DFT results

Task: estimate the RPBE at r2SCAN's lattice result for interstitial F in alpha-quartz SiO2 (P3221) (charge -1, C1 symmetry, atom: the defect's F, with 1 Si as neighbours).
Answer: single-atom (Einstein) wavenumber (stiffest axis, with all other atoms held) 521 cm-1

Task: estimate the r2SCAN result for Au on Si's site next to C on Si's site in diamond cubic Si (Fd-3m) (charge +1, Cs but nearly C3v symmetry, atom: the defect's C, with 3 Si and 1 Au as neighbours).
Answer: single-atom (Einstein) wavenumber (stiffest axis, with all other atoms held) 597 cm-1, single-atom (Einstein) wavenumber (middle axis, with all other atoms held) 564 cm-1 and single-atom (Einstein) wavenumber (softest axis, with all other atoms held) 490 cm-1

Task: estimate the PBEsol at r2SCAN's lattice result for Si on N's site next to a vacancy of N in β-Si3N4 (P63/m) (charge +2, C1 symmetry, atom: the defect's Si, with 1 N and 3 Si as neighbours).
Answer: single-atom (Einstein) wavenumber (stiffest axis, with all other atoms held) 531 cm-1

Task: estimate the r2SCAN result for Cl on C's site next to interstitial O in 4H-SiC (P63mc) (4H polytype, charge -1, Cs symmetry, atom: the defect's O, with 3 Si as neighbours) (remark: further local modes may be missing).
Answer: single-atom (Einstein) wavenumber (stiffest axis, with all other atoms held) 871 cm-1, single-atom (Einstein) wavenumber (middle axis, with all other atoms held) 547 cm-1 and single-atom (Einstein) wavenumber (softest axis, with all other atoms held) 392 cm-1

Q: What does HSE06 at r2SCAN's lattice give for a substitutional P impurity at the O site (PO) in monoclinic HfO2 (charge -1, at a 3-fold site of O, C1 symmetry, atom: the defect's P, with 4 Hf and 7 O as neighbours)?
A: The single-atom (Einstein) wavenumber (stiffest axis, with all other atoms held) is 525 cm-1.